Calculated properties

4H-carborundum (P6<sub>3</sub>mc), P<sub>C</sub>-H<sub>i</sub>, C site with quasi-cubic stacking, spin magnetic moments of 0 μB in the +2 charge state and 1 μB in the +1 charge state, with the +1 state in a metastable atomic configuration | HISS (remark: one charge is never the lowest (negative U); it has rearranged away from the named sites; the pair isn't bound at some charges) | ΔQ (+2/+1) 1.30 amu^½ Å | largest single-atom relaxation between charge states +2 and +1 0.39 Å
beta-trisilicon tetranitride, C<sub>N</sub>-v<sub>N</sub>, at N sites with 3 Si neighbors (average 1.74 Å) and 3 Si neighbors (average 1.74 Å), spin moment 0 μB in the -2 charge state and 1 μB in the -3 charge state | DD-r2SCAN (remark: the pair isn't bound at some charges) | ΔQ (-2/-3) 1.47 amu^½ Å | largest single-atom relaxation between charge states -2 and -3 0.17 Å
m-zirconium oxide, Ag<sub>Zr</sub>, total magnetization (μB): 0 for q = -1, 1 for q = -2 | HISS | ΔQ (-1/-2) 3.19 amu^½ Å | largest single-atom relaxation between charge states -1 and -2 0.26 Å
beta-gallia, gallium-site vanadium, Ga site, CN = 6 (O), d<sub>avg</sub> = 2.00 Å, M = 0 μB (q = +2), 1 μB (q = +1), metastable at q = +2 | DD-r2SCAN | ΔQ (+2/+1) 3.01 amu^½ Å | largest single-atom relaxation between charge states +2 and +1 0.16 Å